## SnGePb8 [R3m]
r2SCAN results
remark: doubtful: it includes the strain energy of another functional's geometry
formation energy: 0.20 eV per atom

## CdMnZnTe$_3$ [Imm2, No. 44]
PET-OMat-S (machine-learned potential) results
formation energy: -0.35 eV per atom

## FeCoPt$_2$ [Cmmm, No. 65]
optB88-vdW results
remark: doubtful: it includes the strain energy of another functional's geometry
formation energy: -0.12 eV per atom

## Sn$_4$S$_2$SeTe [Pmmm, No. 47]
PET-OMAD-S (machine-learned potential) results
formation energy: -0.37 eV per atom

## Sn3SiC4 [Amm2], Ima2 order
MACE-MPA-0 (machine-learned potential) results
formation energy: 0.53 eV per atom

## InGa$_3$AlPAs$_4$ [Cm, No. 8]
LDA results
remark: doubtful: it includes the strain energy of another functional's geometry
formation energy: -0.33 eV per atom

## ScIn3O6 [R3]
RPBE results
remark: doubtful: it includes the strain energy of another functional's geometry
formation energy: -1.82 eV per atom

## InSb$_3$S$_6$ [R3m, No. 160]
PET-OMAD-S+D3(BJ) (machine-learned potential) results
formation energy: -0.46 eV per atom

## TiReSe$_4$ [P$\bar{6}$m2, No. 187]
PBE+D3(BJ) results
formation energy: -0.57 eV per atom

## ZrSiO$_4$ (zirconium silicate) [F$\bar{4}$3m, No. 216]
r2SCAN+D3(BJ)-ATM results
formation energy: -3.18 eV per atom
measured: ZrSiO4 (phase not stated): formation enthalpy -2023.8 kJ/mol, or -3.4959 eV/atom (298 K)

## MgAl$_3$B$_8$ [C2/m, No. 12]
r2SCAN results
formation energy: -0.11 eV per atom

## TiMo$_2$S$_3$Se$_3$ [P3m1, No. 156]
LAK results
remark: doubtful: it includes the strain energy of another functional's geometry
formation energy: -0.88 eV per atom

## Fe$_4$Co$_3$Ni [P4/mmm, No. 123]
AM05 results
formation energy: 0.01 eV per atom

## CoNi2Cu [C2/m]
PET-OMat-S (machine-learned potential) results
formation energy: 0.05 eV per atom

## TiNbW2Co8 [P3m1, #156]
PBEsol results
formation energy: -0.15 eV per atom

## Sc$_3$Ga$_3$WO$_{12}$ [R3, No. 146]
revTPSS results
formation energy: -2.54 eV per atom

## InGaAlP$_3$ [P3m1, No. 156]
PBE+D3 results
formation energy: -0.43 eV per atom

## Au$_2$AgSn [P$\bar{6}$m2, No. 187]
PBEsol results
formation energy: -0.01 eV per atom

## Eu2Os2PtGa10 [P4/mbm]
PBE+U results
formation energy: -0.39 eV per atom

## Zn$_2$SnS$_3$ [P$\bar{3}$m1, No. 164]
PET-OMat-S (machine-learned potential) results
formation energy: -0.43 eV per atom

## SrMg$_2$ [Cmcm, No. 63]
optB88-vdW results
remark: doubtful: it includes the strain energy of another functional's geometry
formation energy: -0.05 eV per atom
measured: SrMg2 (Laves phase, P63/mmc): formation enthalpy -21.3 kJ/mol

## Mn$_3$Ru$_3$Ge$_2$ [Amm2, No. 38]
PBEsol results
remark: doubtful: it includes the strain energy of another functional's geometry
formation energy: -0.01 eV per atom

## ordered Mg$_{0.5}$Zn$_{0.5}$O [Cm, No. 8], Cm order with 54% unlike pairs
r2SCAN+D4 results
remark: doubtful: it includes the strain energy of another functional's geometry
formation energy: -2.33 eV per atom

## Cu$_2$InAlO$_4$ [C2/m, No. 12]
LDA results
formation energy: -1.76 eV per atom